Simulation summary

PBEsol run on CsCl-type TiCo finished: DOS near EF (about ±0.4 eV) = 1.030 states/eV per atom, spin polarisation near the Fermi level = 21.09 %, maximum spin magnetic moment on a single atom = 0.840 μB
GFN1-xTB (tight binding) run on monoclinic Si6GeC5 [C2, #5] (remark: doubtful: it relaxed to a cell whose proportions differ from the given one's by over 8%) finished: DOS near EF (about ±0.4 eV) = 0.225 states/eV per atom, alloy formation enthalpy from the Imm2 parent compounds SiGe and SiC = 1.186 meV/atom